Calculated properties

With rev-vdW-DF2, we obtain for a sheet of SnPtS2Se2 in C2/m (1 layer) an electron affinity of 4.80 eV.

Calculations on the B2 cesium iodide(110) surface (15.9 Å film) with DFT (PBEsol) yield an electron affinity of 1.50 eV. When CsI (Pm-3m) is measured, the electron affinity is 0.1 eV.

With RPBE, we obtain for the HgZn2Se3(100) surface in Imm2, No. 44 (8.2 Å film) an electron affinity of 4.05 eV.

With rev-vdW-DF2, we obtain for a sheet of Sn2Ge2SeTe3 in Pm (1 layer) (remark: doubtful) an electron affinity of 3.78 eV.

With HSE06@PBE, we obtain for a two-dimensional crystal of SnF4 (tin(IV) fluoride) in I4/mmm, No. 139 (1 layer) an electron affinity of 6.09 eV.

With PBE0@PBE, we obtain for the CdZnTe2(11-20) surface in P3m1, No. 156 (4.4 Å film) an electron affinity of 2.60 eV.

Calculations on a two-dimensional crystal of Pb4TeSe3 with rev-vdW-DF2 (remark: doubtful) yield an electron affinity of 3.37 eV.

Calculations on a sheet of GeSb2Te4 with DFT-LDA yield an electron affinity of 4.27 eV.

Calculations on a two-dimensional crystal of Hf3ZrS4Se4 in Pm, No. 6 (2 layers) with PBE+D3(BJ) yield an electron affinity of 5.23 eV.

Calculations on the (010) facet of HfZrO4 (HZO) in Pc, No. 7 (15.2 Å film) with DFT (PBEsol) yield an electron affinity of 3.53 eV.

Calculations on a two-dimensional crystal of WMoO6 in Pmn21, No. 31 (2 layers) with DFT-LDA yield an electron affinity of 7.75 eV.

With HSE06 hybrid DFT, we obtain for the (11-20) facet of Mg3P2 (magnesium phosphide) in P-3m1, No. 164 (12.4 Å film) an electron affinity of 3.06 eV.

Calculations on the double perovskite BYNO(110) surface (9.0 Å film) with r2SCAN+rVV10 yield an electron affinity of 2.90 eV.

Calculations on the Ag3SnP7(010) surface in P21/m, No. 11 (16.5 Å film) with DFT-LDA yield an electron affinity of 5.07 eV.

Calculations on a (0001)-oriented film of Gd2O3 (gadolinium oxide) (about 12 Å thick, with Se for the outermost O) with DFT (PBEsol) yield an electron affinity of 5.53 eV.

With PBE+D3(BJ), we obtain for the (110) surface of CuPN2 in I-42d (7.7 Å film) an electron affinity of 4.15 eV.

With HSE06@PBE, we obtain for a sheet of WMoSSe3 in Cm (2 layers) an electron affinity of 3.70 eV.

Calculations on the NaSnN(11-20) surface in P63mc, No. 186 (6.6 Å film) with r2SCAN+D3(BJ) yield an electron affinity of 2.59 eV.

With PBE0@PBE, we obtain for the SrCaH4(100) surface in Pmn21, No. 31 (5.6 Å film) an electron affinity of 0.55 eV.

Calculations on the HfSnO4(001) surface in P21/c, No. 14 (5.3 Å film) with r2SCAN meta-GGA yield an electron affinity of 4.03 eV.

With DFT (PBE), we obtain for the tetragonal thallium monoselenide(101) surface (5.4 Å film) an electron affinity of 4.53 eV.

Calculations on the (110) surface of chalcopyrite CuAlS2 in I-42d (5.6 Å film) with r2SCAN meta-GGA yield an electron affinity of 4.51 eV.

With r2SCAN+rVV10, we obtain for the ferroelectric lithium tantalate(11-20) surface in R3c, No. 161 (7.8 Å film) an electron affinity of 3.75 eV.

Calculations on a two-dimensional crystal of berndtite (tin disulfide) in P-3m1, No. 164 (3 layers) with vdW-DF-cx yield an electron affinity of 5.33 eV. When SnS2 (P-3m1) is measured, the electron affinity is 4.16 eV (single crystal, 300 K, slight surface contamination, possible band bending, XPS and IPES).